Calculated properties

| compound | space group | case | method | remark | result |
|---|---|---|---|---|---|
| tetragonal CuRuZn | P4/nmm | - | DFT-r2SCAN | - | density ρ 9.893 g cm⁻³; mean nearest-neighbour distance 2.534 angstrom; a-axis length 2.748 angstrom; lattice constant c 10.22 angstrom; mean distance between the zinc site and the 14 closest atoms 2.761 angstrom |
| tetragonal As2In4PSb | I-4 | - | sX-LDA | - | atomic volume 28.4 A^3/atom |
| TiAs2O6Br2 | P-3 | - | r2SCAN+D3(BJ) | doubtful | hole conductivity effective mass (directional harmonic mean) 2.749 m0 |
| ZrTi3S8 | R-3m | - | DFT (LDA) | - | atomic volume 18.9 A^3/atom |
| rhombohedral ordered Cu3Te1.5Se0.5 | R3 | - | DFT-r2SCAN | - | lowest zone-center optical phonon frequency (negative if imaginary) 46.39 cm⁻¹ |
| hexagonal Al3Ba2Si | P-6m2 | - | DFT-PBEsol | without LO-TO splitting | highest-frequency Γ mode without LO–TO splitting 363 cm⁻¹ |
| hexagonal BaO3Pd | P6_3/mmc | - | DFT-r2SCAN | - | atomic volume 14.8 A^3/atom |
| tetragonal LaMgPdSi2 | I-4m2 | - | MACE-MPA-0 (machine-learned potential) | - | B0 95 GPa |
| LiKMoO4 | I-4 | - | SevenNet-0 (machine-learned potential) | - | atomic volume 19.8 A^3/atom |
| hexagonal B2Co3Ho | P6/mmm | ε_[11-20] = +1.5%, uniaxial | DFT-PBEsol | doubtful | applied uniaxial stress (σ > 0 for tension) 3.928 GPa |
| tetragonal Ag5Ti | P4/mmm | in the HfAg5 lattice | DFT-r2SCAN | - | lowest zone-center optical phonon frequency (negative if imaginary) 55.81 cm⁻¹ |
| orthorhombic CuRhScSi2 | F222 | - | BEEF-vdW | - | N(E) within ~0.4 eV of EF 0.578 states/eV per atom; highest Γ-point phonon frequency of the simulation cell 492.8 cm⁻¹ |
| orthorhombic GaRhS | Pmn2_1 | ε_[010] = +1%, uniaxial | DFT-r2SCAN | - | atomic volume 16.3 A^3/atom |
| 2H-CuO2Sc | P6_3/mmc | ε_[0001] = +1%, uniaxial | DFT-r2SCAN | without LO-TO splitting | highest-frequency Γ mode without LO–TO splitting 730 cm⁻¹ |
| FeS | P4/nmm | - | PBEsol+DMFT | - | maximum dynamically screened moment of a d shell in the paramagnetic state 0.265 μB; largest unscreened (instantaneous) d-shell local moment 1.805 μB; quasiparticle mass enhancement 1.447 |
| cubic AlCaO6SrTa | F-43m | - | DFT-r2SCAN | - | atomic volume 11.5 A^3/atom |
| trigonal CsF6NaSe | P312 | +1% (0001) biaxial strain | DFT-HSE06 | - | calculated band-gap energy 5.77 eV |
| hexagonal CoGeW | P6_3mc | - | DFT-r2SCAN | doubtful | 300 K lattice-scattering resistivity in the basal plane 184.2 μΩ·cm; phonon contribution to the c-axis resistivity at 300 K 92.21 μΩ·cm; e-ph coupling constant 1.232; electron mean free path at 300 K 1.050 nm |
| ScNi2Si | P63/mmc | - | DFT-PBEsol | - | ρ(300 K) 13.8 μΩ·cm |
| W2IrPt | P4/mmm | - | DFT-HSE06 | - | N(E) within ~0.2 eV of EF 0.316 states/eV per atom; Fermi velocity averaged over the Fermi surface 7.991 10⁵ m/s |
| monoclinic Cd3LiO4Rb | Cm | - | MN12-L | - | calculated band-gap energy 0.92 eV |
| tetragonal CaLi2Pt | P4/mmm | in the CaPtAu2 lattice | DFT-PBEsol | - | lowest zone-center optical phonon frequency (negative if imaginary) 54.13 cm⁻¹ |
| hexagonal Mo2N3Zr | P-6m2 | in the ZrNb2N3 lattice | GAM | - | N(E) within ~0.4 eV of EF 0.612 states/eV per atom |
| tetragonal BrLaO2Pb | I4mm | -1% (001) biaxial strain | DFT-PBEsol | - | εs 16.8 |
| tetragonal O3W | P4/ncc | uniaxial [110] strain of +3%, laterally clamped | DFT-HSE06 | doubtful | lowest zone-center optical phonon frequency (negative if imaginary) -316.2 cm⁻¹ |
| A15 Mo3Sn | Pm-3n | -1.6% (110) biaxial strain | DFT-PBEsol | - | lowest zone-center optical phonon frequency (negative if imaginary) 104.5 cm⁻¹ |
| AuCuIn4 | P4/mmm | - | BLYP | - | N(E) within ~0.4 eV of EF 0.392 states/eV per atom |
| monoclinic CdCu2SSe3Si | Cm | - | DFT-PBEsol | without LO-TO splitting | highest-frequency Γ mode without LO–TO splitting 455 cm⁻¹ |
| rhombohedral ordered Mg0.25Zn0.75O | R-3m | - | DFT-PBEsol | - | heat of formation -1.74 eV per atom |
| tetragonal As2CuO2Y2Zn | P-4m2 | +2.4% (110) biaxial strain, out-of-plane dimension fixed | DFT-r2SCAN | - | mean nearest-neighbour distance 2.385 angstrom; min. As–1NN distance 2.524 angstrom; longest As–X distance (X = first-shell neighbor) 2.524 angstrom |
| trigonal Al3As2Sb | P3m1 | - | PBEsol+D3 | - | hole conductivity effective mass (directional harmonic mean) 0.227 m0; isotropic shear modulus μ (Hill approximation) 35.22 GPa; Young's modulus E in the Hill approximation 89.76 GPa; stiffness matrix element C11 119.0 GPa; stiffness matrix element C12 41.73 GPa |
| rhombohedral Ge3S2Se3Sn2 | R3m | ε_[0001] = -0.75%, uniaxial | DFT-HSE06 | - | atomic volume 24.0 A^3/atom |